DFT results

| crystal | space group | case | method | remark | result |
|---|---|---|---|---|---|
| Ga6InP7 | R3m, No. 160 | (0001) in-plane biaxial strain of -1% | r²SCAN | - | atomic volume 20.7 A^3/atom |
| Al3AuZr2 | R-3m, No. 166 | - | HISS | - | softest optical mode frequency at q = 0 (negative if unstable) 98.79 cm^-1 |
| ordered SnS0.25Te0.75 | R-3m, No. 166 | under uniaxial strain of +2% in the [11-20] direction | LDA | doubtful: differences from other cells or methods may come from unequal k-meshes, smearings or other settings | softest optical mode frequency at q = 0 (negative if unstable) -60.68 cm^-1 |
| IrMo | P4/mmm, No. 123 | - | MS2 | - | ΔHf -0.30 eV atom⁻¹ |